DFT results

HSE12s run on La5Co2Sn intermetallic (space group Fmmm), Ru(Co) defect, substitution level 1/8 finished: average DOS within approximately ±0.4 eV of the Fermi level = 0.812 states/eV per atom
BEEF-vdW run on RuCo4Ni2 intermetallic (space group I4mm), (100) surface, 5.0 Å thick (remark: doubtful: the cells may differ in a second way, such as a distortion that only some of them made, so their differences needn't come from the stated change) finished: average DOS within approximately ±0.2 eV of the Fermi level = 1.376 states/eV per atom, spin polarization near the Fermi level = -51.80 %, highest spin magnetic moment among all atomic sites = 1.843 Bohr magnetons
r²SCAN run on full-Heusler ZrNi2Sn(110) surface, 11.0 Å thick finished: average DOS within approximately ±0.2 eV of the Fermi level = 0.739 states/eV per atom
HISS run on Ru2Al3 (space group I4/mmm), As substituting for Al (next to 9 Al and 5 Ru), 1 in 27 finished: average DOS within approximately ±0.4 eV of the Fermi level = 0.177 states/eV per atom
HSE run on hafnium tantalum silicide (HfTaSi) (space group I4/mmm), (001) surface, 21.7 Å thick finished: electron work function = 3.18 eV
GGA-PBEsol run on Ge8 Si5 Sn3 (space group Pm), Al(Si) defect (site 3 of 5), substitution level 1/10 finished: average DOS within approximately ±0.4 eV of the Fermi level = 0.130 states/eV per atom
PET-MAD-S 1.6 (machine-learned potential) run on Y2Sb (space group P4/nmm) finished: K0 = 59 GPa
r2SCAN+D3(BJ)-ATM run on corundum-type divanadium trioxide finished: average DOS within approximately ±0.2 eV of the Fermi level = 0.499 states/eV per atom, spin polarization near the Fermi level = 100 %, highest spin magnetic moment among all atomic sites = 1.660 Bohr magnetons [measured: ordered moment 1.2 μB (for V)]
r²SCAN run on iridium germanide (IrGe4) (space group C2/c), V(Ir)^{0} defect, 30 atoms per supercell finished: average outward movement of the atoms coordinating the defect site = -0.223 angstrom, largest displacement magnitude among host-lattice atoms = 0.568 angstrom
GGA-PBEsol run on Hf1 In2 O7 Si1 (space group Cm) finished: K0 = 124 GPa
HSE run on potassium copper arsenide (K3Cu3As2) (space group R-3m) finished: theoretical maximum bandgap in the neighbourhood of the Fermi energy = 2.051 eV, theoretical energy gap between occupied and unoccupied states = 2.051 eV
DFT-LDA run on calcium iridium indium nitride (Ca2IrInN) (space group P4/mmm), O(N) defect, substitution level 1/6 (remark: doubtful: it includes the strain energy of another functional's geometry) finished: ΔE_sub = -1.45 eV
DFT-LDA run on Sc2CoSi2 (space group C2/m), (010) surface, 3.9 Å film finished: average DOS within approximately ±0.2 eV of the Fermi level = 1.022 states/eV per atom
PET-OMat-S (machine-learned potential) run on Mg2NbPd3 (space group P4/mmm) finished: formation energy per atom = -0.56 eV/atom
r2SCAN+SOC run on vanadium tantalum carbide (VTaC2) (space group P3), Nb(Ta) defect (site 3 of 3), substitution level 1/9 finished: average DOS within approximately ±0.4 eV of the Fermi level = 0.447 states/eV per atom
revTPSS run on strontium lanthanum silver selenide (SrLaAgSe3) (space group Cmcm), H(i)^{0} defect, 36 atoms per supercell finished: theoretical maximum bandgap in the neighbourhood of the Fermi energy = 0.859 eV, theoretical energy gap between occupied and unoccupied states = 0.000 eV